Task: estimate the AM05 result for a neutral barium self-interstitial in BaSrPt₈B₂ (space group P6/mmm) (cell size N_atoms = 36) (remark: doubtful: a label or description may not fit the structure that was computed).
Answer: density of states N(E) averaged over approximately EF ± 0.4 eV 0.467 states/eV per atom